Simulation summary

compound, case, theory, remark, log10 of the rate constant from the adsorbed state in s⁻¹ at 250 °C
a-SiO2 slab with 4.1 surface OH per nm², "reaction Hhfac → hfac* + H* (by O-H scission, opening one of the surface's Si-O bonds; Hhfac = hexafluoroacetylacetone (enol)), 1.45 nm² cell, gas at 10 Pa", transition-state theory on rev-vdW-DF2//r2SCAN+rVV10, this method missed its lab check on sticking probabilities; one patch of a glass that a learned potential made; the slab has a lower form; with estimated vibrations, 0.0